With r2SCAN+rVV10, we obtain for hexagonal Nb₃InBi₅ [P6/mmm] a reflection dip wavelength λ_dip of 630 nm and a reflectivity at the dip of 48 %. With DFT (r2SCAN), we obtain for Ca3Ni2Zn2P4 [P-3m1] a reflection dip wavelength λ_dip of 620 nm and a reflectivity at the dip of 26 %. Calculations on LaY2GaC [P4/mmm] with DFT (r2SCAN) yield a reflection dip wavelength λ_dip of 400 nm and a reflectivity at the dip of 42 %. With DFT (r2SCAN), we obtain for Sr3Cu2In4 [C2/m] a reflection dip wavelength λ_dip of 410 nm and a reflectivity at the dip of 42 %. Calculations on orthorhombic Ti₄SiC₂ [Cmcm] with DFT (r2SCAN) yield a reflection dip wavelength λ_dip of 660 nm and a reflectivity at the dip of 43 %. Calculations on monoclinic TaTeSe [P2₁/m] with r2SCAN+rVV10 yield a reflection dip wavelength λ_dip of 440 nm and a reflectivity at the dip of 25 %. With DFT (r2SCAN), we obtain for cubic ScPdZnIn [F4̄3m] a reflection dip wavelength λ_dip of 460 nm and a reflectivity at the dip of 34 %. With DFT (r2SCAN), we obtain for La2PdAu3Ga4 [P-4m2] a reflection dip wavelength λ_dip of 400 nm and a reflectivity at the dip of 37 %. Calculations on La5Al4Br4 [I4/mcm] with r2SCAN+rVV10 yield a reflection dip wavelength λ_dip of 650 nm and a reflectivity at the dip of 43 %. Calculations on rhombohedral Y₄Ir₃ [R3̄m] with DFT (r2SCAN) yield a reflection dip wavelength λ_dip of 400 nm and a reflectivity at the dip of 36 %. With DFT (r2SCAN), we obtain for rhombohedral Li₂BaMg₂Si₂ [R3̄m] a reflection dip wavelength λ_dip of 520 nm and a reflectivity at the dip of 40 %. With DFT (r2SCAN), we obtain for Y3Ni2PdAl3 [P-62m] a reflection dip wavelength λ_dip of 720 nm and a reflectivity at the dip of 47 %. With DFT (r2SCAN), we obtain for tetragonal YTiCo₂ [P4/mmm] a reflection dip wavelength λ_dip of 660 nm and a reflectivity at the dip of 51 %. With r2SCAN+rVV10, we obtain for tetragonal CaInP [P4/nmm] a reflection dip wavelength λ_dip of 400 nm and a reflectivity at the dip of 30 %. Calculations on hexagonal Sc₂AlB₆ [P6/mmm] with DFT (r2SCAN) yield a reflection dip wavelength λ_dip of 620 nm and a reflectivity at the dip of 29 %. With DFT (r2SCAN), we obtain for rhombohedral BaMgAu₄In₂ [R3̄m] a reflection dip wavelength λ_dip of 590 nm and a reflectivity at the dip of 64 %.